DFT results

According to HSE06, a two-dimensional crystal of S4 Sn1 Zr1 has an electron affinity of 6.03 eV. At the SCAN level, a two-dimensional crystal of Mo1 Se4 W1 shows an electron affinity of 3.71 eV. According to PBEsol, a two-dimensional crystal of zinc dichloride has an electron affinity of 3.10 eV. According to r²SCAN, a two-dimensional crystal of Fe2 P1 Sb1 Se6 (remark: doubtful) has an electron affinity of 3.96 eV. According to r²SCAN, a sheet of CaSn3O4 (remark: doubtful) has an electron affinity of 3.21 eV. According to HSE06, a sheet of GaTe has an electron affinity of 3.45 eV. At the HSEsol level, a two-dimensional crystal of Bi1 Sb1 Te3 (+3.2% equibiaxial in-plane strain) (remark: doubtful) shows an electron affinity of 4.91 eV. At the HSE03 level, a sheet of CaH4MgO4 (on the lattice of CaH4CdO4) shows an electron affinity of 1.23 eV. At the HSE06 level, a sheet of SnCdSSe (+0.8% biaxial strain in its plane) (remark: doubtful) shows an electron affinity of 3.38 eV. At the PBE level, a two-dimensional crystal of Bi2 Ge1 Te4 (+2% equibiaxial in-plane strain) (remark: doubtful) shows an electron affinity of 5.25 eV. At the HSE06@PBE level, a two-dimensional crystal of Ca1 H4 O4 Zn1 (+1% equibiaxial in-plane strain) shows an electron affinity of 1.29 eV. According to SCAN, a two-dimensional crystal of Pb4 S2 Se1 Te1 (remark: doubtful) has an electron affinity of 3.00 eV. According to r²SCAN, a two-dimensional crystal of Ga2 Se1 Te1 (remark: doubtful) has an electron affinity of 3.68 eV. At the PBEsol level, a two-dimensional crystal of germanium(II) oxide shows an electron affinity of 3.08 eV. At the optB88-vdW level, a sheet of ZrTiSn2S8 (+2% biaxial strain in its plane) shows an electron affinity of 6.76 eV. According to optB88-vdW, a two-dimensional crystal of Re1 S4 V1 (uniaxial strain εxx = +1.5%, x ∥ shortest lattice vector) has an electron affinity of 4.66 eV. According to HSE06@PBE, a two-dimensional crystal of S1 Se1 Sn2 has an electron affinity of 3.13 eV. According to revPBE+D3, a two-dimensional crystal of Ca1 Cd1 Cl4 (uniaxial ΔL/L0 = -1.5% along the in-plane direction orthogonal to a shortest lattice vector) has an electron affinity of 3.98 eV. At the PBE+D3(BJ) level, a two-dimensional crystal of boron antimonide (+1.2% equibiaxial in-plane strain) shows an electron affinity of 4.21 eV. According to PBEsol, a two-dimensional crystal of In1 Sb1 Se3 (remark: doubtful) has an electron affinity of 4.65 eV. According to HSE03, a sheet of Sb2Se3 (on the lattice of Sb2S3) has an electron affinity of 3.99 eV. At the LDA level, a two-dimensional crystal of Br1 Ge2 P1 (+2% equibiaxial in-plane strain) shows an electron affinity of 4.81 eV. According to PBEsol, a two-dimensional crystal of Mo1 S4 W1 has an electron affinity of 4.01 eV. According to r²SCAN, a sheet of HfPtS2Te2 (+3% uniaxial strain in its plane, at right angles to a shortest lattice vector) (remark: doubtful) has an electron affinity of 4.53 eV.